Calculated properties

low-density SiO<sub>2</sub> glass, one NH3 molecule, closest guest–host pair H···O at 2.28 Å, in one cell's bottleneck centred 2.79 Å from the nearest atom of the glass without the guest
functional: transition-state theory on r2SCAN+rVV10
remark: not checked against measurements; the glass is a bond-switching model; what the saddle joins is unconfirmed; the top is approximate, as no saddle converged; uncertain by an order of magnitude or more; a real film may be far more permeable
decimal logarithm of the permeability P (mol m⁻¹ s⁻¹ Pa⁻¹) of that simulation cell in the dilute-gas limit at 200 °C: -12.8
decimal logarithm of the permeability P (mol m⁻¹ s⁻¹ Pa⁻¹) of that simulation cell in the dilute-gas limit at 400 °C: -13.2
decimal logarithm of the permeability P (mol m⁻¹ s⁻¹ Pa⁻¹) of that simulation cell in the dilute-gas limit at 900 °C: -13.4